First-principles data

Calculations on Sc on Hf's site next to a vacancy of O in HfZrO4 (Pc) (polar orthorhombic phase, Hf and Zr in alternate (001) planes, charge -1, on the O site with 2 Hf at 2.13 to 2.25 Å and 2 Zr at 2.13 to 2.26 Å, atom: O with 1 Hf at 2.01 Å, 1 Zr at 2.12 Å and 1 Sc at 2.14 Å, 2.1 Å from the defect) with r2SCAN ΔSCF (remark: such values missed their lab check) yield an O 1s BE shift referenced to the same crystallographic site in the pristine host of -0.37 eV, a ΔE_B(O 1s) relative to the perfect-crystal O site average of -0.59 eV, an O 1s BE shift due to initial-state effects, relative to the same lattice site in the pristine bulk of -0.32 eV and a core-hole screening component of the oxygen 1s XPS chemical shift vs. the same crystallographic site in the defect-free crystal of -0.05 eV.
With DFT-r2SCAN, we obtain for a Ga atom (bonded to 4 O at 1.83 to 1.87 Å) (the higher in coupling of 2 such) in amorphous ternary oxide containing gallium and zinc in a mole ratio of 2 to 1 (defect-free, quenched sample 3) (remark: such values missed their lab check; a learned potential made the glass) a ⁷¹Ga quadrupolar coupling constant C_Q of -10.3 MHz and a η_Q of 0.52.
With transition-state theory with Eckart tunneling on ωB97M-V//ωB97X-D3(BJ), we obtain for SiBr4 + CH3SH → SiBr3SCH3 + HBr (gas-phase protonolysis) (remark: this method missed its lab check on rates; part of the path wasn't followed, so the barrier may be higher) a base-10 logarithm of the limiting high-pressure rate constant k_∞ in cm³ molecule⁻¹ s⁻¹ at 100 °C of -30.5, a base-10 logarithm of the limiting high-pressure rate constant k_∞ in cm³ molecule⁻¹ s⁻¹ at 200 °C of -27.1, a base-10 logarithm of the limiting high-pressure rate constant k_∞ in cm³ molecule⁻¹ s⁻¹ at 300 °C of -24.8 and a base-10 logarithm of the limiting high-pressure rate constant k_∞ in cm³ molecule⁻¹ s⁻¹ at 400 °C of -23.2.
Calculations on the protolytic cleavage of a ligand from Al(CH3)2Cl by (CH3)3CNH2 yielding Al((CH3)3CNH)(CH3)Cl and CH4 in the gas phase with transition-state theory with Eckart tunneling on r2SCAN-D4//ωB97X-D3(BJ) (remark: the same calculation in ωB97M-V missed its lab check on rates) yield a base-10 logarithm of the limiting high-pressure rate constant k_∞ in cm³ molecule⁻¹ s⁻¹ at 100 °C of -15.0, a base-10 logarithm of the limiting high-pressure rate constant k_∞ in cm³ molecule⁻¹ s⁻¹ at 200 °C of -15.1, a base-10 logarithm of the limiting high-pressure rate constant k_∞ in cm³ molecule⁻¹ s⁻¹ at 300 °C of -15.2 and a base-10 logarithm of the limiting high-pressure rate constant k_∞ in cm³ molecule⁻¹ s⁻¹ at 400 °C of -15.2.
Calculations on the GeF3-OSi(OH)3 + OH⁻ reaction in water (Ge–O bond breaking, Ge silicate cluster model) (3 further explicit waters, etchant at 1 mol/L, an alternative to the lowest path found, associative path) with r2SCAN-D4/SMD//B3LYP-D4 (remark: this method missed its lab check; rough, as a constrained structure stands in for a saddle) yield an activation free energy at 25 °C (largest rise from the reactants or any earlier minimum) of 30.7 kJ/mol.
Calculations on gaseous CoCl2(py) (name: dichloro(pyridine)cobalt) with G0W0@ωB97X-D3(BJ)//ωB97X-D3(BJ) (remark: not checked against measurements) yield an IE of occupied level 37, numbered from the top with degenerate levels merged of 30.4 eV.
With HISS, we obtain for Ti on Hf's site near the interface of monoclinic HfO2(001) on amorphous SiO2 (0.8 Å into the monoclinic HfO2 from interface 2, at a site bonded to 7 O) (remark: one site in one model; the same calculation in HSE06 missed its lab check) an effective U for charge state -1 of 2.36 eV.
Calculations on the band of the scissor of CH2 bonded to C and Si (one mode per cell) at the reacting site after the step O-H* + O-Si(nPr)Cl2* → (O)2Si(nPr)Cl* + HCl (earlier: Si(nPr)Cl3 binds at O-H and loses Cl as HCl) on a-SiO2 (4.1 OH/nm²) (1.5 nm² cell) with r2SCAN+rVV10 (remark: not checked against measurements; one small patch, and a learned potential made the glass; the product may have lower forms) yield a per-cell infrared absorption intensity for light polarized normal to the surface of 4.4 km/mol.
With r2SCAN ΔSCF on r2SCAN+rVV10 geometries, we obtain for a surface Al atom (bonded to 3 N, and to C of the adsorbate; 1.9 Å below the adsorbate-free surface's top heavy atom) beside intact adsorbed SiMe3(NMe2) on AlN(0001) with 75% F coverage relative to the top-layer Al sites (coverage 1.00 per nm²) (remark: its lab check passed, but had no case like this; the slab has an unscreened polarization field; a bond of the surface opens) a core-hole screening contribution to the Al 2p3/2 BE shift relative to the substrate signal of 0.06 eV.
With rev-vdW-DF2 on r2SCAN+rVV10 geometries, we obtain for the reaction Ge-Se + HCl → Ge-Cl + H-Se of one molecule with one Ge-Se bond in GeSe2 in the amorphous state (at one 2.5 Å bond picked for a low transition state, with the attacked Ge bonded to 3 Se, and the leaving Se to 2 Ge at an angle of 93° to the bond) (remark: the same calculation in r2SCAN+rVV10 missed its lab check on reaction energies; a learned potential made the glass) a reaction energy relative to the gas-phase molecule and the pristine glass (negative = exothermic) of -0.08 eV.
Calculations on WOCl4(g) + CH3C(O)OH(g) → WO(CH3C(O)O)Cl3(g) + HCl(g) with transition-state theory with Eckart tunneling on ωB97M-V//ωB97X-D3(BJ) (remark: this method missed its lab check on rates; overstated, as the saddle lies below the reactants) yield a base-10 logarithm of the limiting high-pressure rate constant k_∞ in cm³ molecule⁻¹ s⁻¹ at 100 °C of -12.3, a base-10 logarithm of the limiting high-pressure rate constant k_∞ in cm³ molecule⁻¹ s⁻¹ at 200 °C of -12.8, a base-10 logarithm of the limiting high-pressure rate constant k_∞ in cm³ molecule⁻¹ s⁻¹ at 300 °C of -13.0 and a base-10 logarithm of the limiting high-pressure rate constant k_∞ in cm³ molecule⁻¹ s⁻¹ at 400 °C of -13.2.
With HSE06 on r2SCAN geometries, we obtain for an Ir atom inserted into amorphous Ta2O5 (mean over cells' lowest sites) (remark: not checked against measurements; a learned potential made the glass) a (3+/+) CTL above the VBM of 2.75 eV and a (+/-) CTL above the VBM of 3.47 eV.
With HISS, we obtain for an N vacancy with added H near the Al2O3/Al0.25Ga0.75N(0001) interface (1.5 Å into the Al0.25Ga0.75N from interface 1, the Ga face, (0001), of Al0.25Ga0.75N against Al2O3) (remark: one site in one model; a metastable level in HSE06; the passivant doesn't stay bonded at the defect; includes a wider rearrangement of the stack; its depth differs with its charge; the same calculation in HSE06 missed its lab check) an energy of the +4/+3 transition level relative to the valence-band edge of Al0.25Ga0.75N of 3.32 eV, an energy of the +3/+2 transition level relative to the valence-band edge of Al0.25Ga0.75N of 1.89 eV and an energy of the +2/+1 transition level relative to the valence-band edge of Al0.25Ga0.75N of 3.79 eV.
Calculations on polar orthorhombic (Pca21) ZrO2 with Ge on 6.25% of the cation sites and Sn on 6.25% of the cation sites (stress-free, one quasi-random Zr28Ge2Sn2O64 cell) with DFT-PBEsol (remark: not checked against measurements; uncertain, as one strain is very soft) yield a K_VRH of 167 GPa and a Hill shear modulus, G_H of 81 GPa.
With DFT-HSE06, we obtain for Ir_C in cubic diamond (C) (net spin 1 μB at charge 0 and 0 μB at charge -1) (remark: such values missed their lab check) a lattice relaxation energy in charge state 0, starting from the relaxed structure of charge state -1 of 0.23 eV, a Huang–Rhys factor for lattice relaxation after the charge-state change -1 → 0, evaluated in charge state 0 of 9.1, an effective mode energy in charge state 0, one-dimensional 0/-1 configuration coordinate of 25 meV, a lattice relaxation energy in charge state -1, starting from the relaxed structure of charge state 0 of 0.26 eV, a Huang–Rhys factor for lattice relaxation after the charge-state change 0 → -1, evaluated in charge state -1 of 9.5 and an effective mode energy in charge state -1, one-dimensional 0/-1 configuration coordinate of 28 meV.
With PBEsol ΔSCF on r2SCAN+rVV10 geometries, we obtain for an N atom (in C2H5N; bonded to 2 C, and to Cu of the surface) of the adsorbed product of the step NMe2* → MeN=CH2* + H* (earlier: NMe2 is adsorbed alone) on clean Cu(111) (coverage 1.14 per nm²) (remark: not checked against measurements; the product may have lower forms) a core-level N 1s binding-energy shift (relative to N bonded to H and 2 C in gaseous HNMe2, after adding the adsorbate-free surface's work function) of -0.88 eV.
Calculations on the Al_B-C_B complex in h-BN (P63/mmc, No. 194) (at the measured lattice, charge 0, C1 symmetry, atom: the defect's C, with 3 N as neighbours) with DFT-r2SCAN yield a largest principal self-force constant with all other atoms frozen of 59.9 eV/Å², a second-largest eigenvalue of the single-atom Hessian (all other atoms frozen) of 52.2 eV/Å² and an on-site force constant along the softest direction (all other atoms fixed) of 4.36 eV/Å².
Calculations on Ca_Sn in tetragonal rutile SnO2 (charge 0, spin 1, about C2v symmetry, nucleus: Ca with 6 O at 2.17 to 2.38 Å, part of the defect, 2.38 Å from the atom with the most spin) with DFT-HSE06 (remark: the isotropic part lacks core polarization) yield an A_iso(⁴³Ca) of 2.35 MHz and an anisotropic ⁴³Ca hyperfine constant b (A∥ = a + 2b) of 0.08 MHz.
Calculations on a Zn atom (bonded to 4 O; 3.07 Å from the defect) at an O vacancy with one H 2.5 Å away (charge -1; as H on metal; the missing O was bonded to 1 In and 3 Zn; the metals nearest to the vacant site are In at 1.6 Å, Zn at 1.8 Å, Zn at 1.8 Å, Zn at 2.1 Å and In at 3.4 Å) in amorphous ternary oxide containing indium and zinc in a mole ratio of 1 to 2 with LAK on r2SCAN geometries (remark: such values missed their lab check; a learned potential made the glass; it may ionize in a larger cell; metals trap two of the electrons, and in HSE06 such forms are almost never as stable as charge +1) yield a QCC C_Q for Zn-67 of 15.4 MHz.
Calculations on Pd interstitial migration in alpha-Al2O3 (R-3c, No. 167) (path: the lowest for long-range travel, charge +2) with DFT-PBEsol (remark: a change of spin could lower the barrier; not checked against measurements) yield a diffusion barrier of 2.76 eV and a migration volume (positive if pressure raises the barrier) of 4.0 Å^3.
With B3LYP-D4/C-PCM, we obtain for the aqueous cleavage of the Sn-O bond of Sn(OH)F2-OSn(OH)3 (a cluster model of SnO2) by H2O2 (keeping its O-O bond) (3 further explicit waters, etchant at 1 mol/L, a path on which the metal first binds the new group) (remark: this method missed its lab check; rough, as its top isn't a saddle; the metal has fewer neighbors than in many solids, so may react far more easily than its film; the metal may hold too few waters; ωB97M-V's barriers on metals are below measured ones; forms with a further bridge, which can be much lower, were left out) a G(top) − G(bottom) at 25 °C for the two points that set the ωB97M-V barrier of 56.7 kJ/mol.
With one-shot HSE06 on r2SCAN+rVV10 orbitals and geometries, we obtain for a freestanding ZnO thin film with (100) surfaces and 8 cation layers derived from the Fm-3m rocksalt structure (2×2 cell, with 4 H2O taken up on each face per 36 Å² cell) (remark: not checked against measurements) an energy relative to bulk wurtzite (P63mc) and isolated H2O at 0 K of 201.9 meV per cation and a bulk energy of the source polymorph relative to wurtzite (P63mc) of 256.7 meV per cation.
With DFT-HSE06, we obtain for an As vacancy near the interface of pseudomorphic In0.5Ga0.5As on InP(001) (9.6 Å into the In0.5Ga0.5As from interface 2, at a site bonded to 2 Ga + 2 In) (remark: one site in one model; this method missed its lab check) an isotropic In-115 hyperfine coupling constant of the atom with the largest spin density, charge state +2 of 411.1 MHz.
With HSE06 (relaxed in HSE06), we obtain for F_i in a-InGaZnO4 (remark: a learned potential made the glass; not checked against measurements; a lower hop is often missed; one hop doesn't show how mobile it is) a σ over sites of the minimum single-hop migration barrier, F at q = -1 of 0.38 eV.
With DFT-r2SCAN, we obtain for an O atom (bonded to 1 Ga and 3 Zn; 2.88 Å from the defect) at an O vacancy with one H 2.6 Å away (charge -1; as H on metal; the missing O was bonded to 1 Ga and 3 Zn; the metals nearest to the vacant site are Ga at 1.5 Å, Zn at 1.7 Å, Zn at 1.8 Å, Zn at 3.0 Å and Ga at 3.3 Å) in amorphous oxide with a metal composition of In:Ga:Zn = 1:3:2 (remark: such values missed their lab check; a learned potential made the glass; metals trap two of the electrons, and in HSE06 such forms are almost never as stable as charge +1) a C_Q(¹⁷O) of 4.00 MHz and a η_Q of 0.77.
With r2SCAN on HSE06 geometries, we obtain for the La_Hf-Cu_i complex in m-HfO2 (charge -1, spin 1/2, about C1 symmetry, nucleus: Hf with 7 O at 2.10 to 2.26 Å and 1 Cu at 2.69 Å, 2.69 Å from the atom with the most spin) (remark: this charge is never the stable one) a N↑ − N↓ in the atom's Voronoi cell of 0.095 electrons.
With HSE06 on r2SCAN+rVV10 geometries, we obtain for a slab model of the orthorhombic Pca21 ZrO2 (011) surface (free-standing, 8 cation layers) (polar axis c, at -1.5% biaxial strain, bare) (remark: not checked against measurements; it may have no barrier to the lower form; only metastable; the k-mesh can miss a band edge) a surface ionization energy at the positive end of the polarization of 5.06 eV, an IE of the P⁻ face of 7.01 eV, an EA of the positively polarized surface of 1.44 eV, an E_vac − E_CBM at the negative polar face of 3.40 eV and a calculated E_gap (counting any surface states) of 3.6 eV.
Calculations on a Zn atom (neighbours O at 1.81, 1.88 and 1.98 Å; nearest metal In at 2.94 Å; 2.48 Å from the defect) at an O vacancy (charge +2; the missing O was bonded to 2 In and 1 Zn; nearest metals In at 2.4 Å, Zn at 2.5 Å, In at 2.6 Å, In at 3.3 Å and In at 3.6 Å) in amorphous In-Ga-Zn oxide (In:Ga:Zn = 10:1:1) with HSE06 on r2SCAN geometries (remark: such values missed their lab check; a learned potential made the glass; the structure isn't a minimum in HSE06; includes a lasting rearrangement of the glass) yield a QCC C_Q for Zn-67 of 50.9 MHz and a η_Q of 0.82.
With RPBE//rev-vdW-DF2, we obtain for the reaction Ti(CH3)Cl3* → Ti(CH3)Cl2* + Cl* on Al-terminated Al3Ti(110) precovered with 7.1 CH3 per nm² (1.4 nm² cell) (remark: an adsorbed state may be short-lived; the layer has a lower arrangement that the search missed; the surface itself rearranges; the layer rearranges into a higher form than its reference, and a lower one may exist; the search may have missed a lower arrangement of the layer; the layer is metastable; a lower path may have been missed; only an estimate, as no saddle converged; the reactant is unbound in this method, so this means little) an energy barrier for the surface reaction from the adsorbed initial state of 3.13 eV.
Calculations on NO* on Al-terminated NiAl(100) with r2SCAN+rVV10//rev-vdW-DF2 (remark: the same calculation in rev-vdW-DF2 missed its lab check on binding energies) yield a harmonic Gibbs free energy of adsorption at 10 Pa and 200 °C of -2.84 eV, a harmonic Gibbs free energy of adsorption at 10 Pa and 300 °C of -2.58 eV and a harmonic Gibbs free energy of adsorption at 10 Pa and 400 °C of -2.32 eV.
With HSE06 on r2SCAN geometries, we obtain for tin on the silicon sublattice at the Si-core Lomer dislocation in SiC (F-43m, No. 216) (Burgers vector 1/2⟨110⟩, line along ⟨110⟩, glide plane (001), core structure: 5/7 ring, one defect per 12.3 Å of line) (remark: the same calculation in r2SCAN missed its lab check in Si; the crystal between the cell's cores is strongly sheared) a defect–dislocation interaction energy, attraction counted as positive, Fermi energy 0.34 eV above the valence band edge of 1.43 eV and a defect–dislocation interaction energy, attraction counted as positive, Fermi energy 2.18 eV above the valence band edge of 1.43 eV.
Calculations on nitrogen diffusion along the CSL heterointerface of Rh(111) and O-terminated low-quartz SiO2(0001) (matched at 13:4 surface cells, rotated by 13.9°, SiO2 strained by -1.5% and -1.5%) with RPBE (remark: the same calculation in r2SCAN missed its lab check; an idealized interface; some host atoms leave their sites in the lowest form) yield a Q along [-101] (formation + migration) of 0.93 eV, a Q along [1-21] (formation + migration) of 0.93 eV, an activation energy difference relative to bulk diffusion, along the easiest direction of -0.21 eV and an activation enthalpy of s·δ·D_gb relative to volume diffusion, lowest-energy direction of -1.07 eV.